DFT results

| crystal | symmetry | system | theory | result |
|---|---|---|---|---|
| Al4NiPtAgRh | No. 47 | - | HSE06 hybrid DFT | volume 14 A^3/atom |
| CrZr2HfC4 | No. 1 | Cm-ordered | PBEsol+DMFT | largest paramagnetic-state d-shell local moment at long times 1.521 Bohr magnetons; largest unscreened (instantaneous) d-shell local moment 2.361 Bohr magnetons; mass enhancement m*/m 2.886 |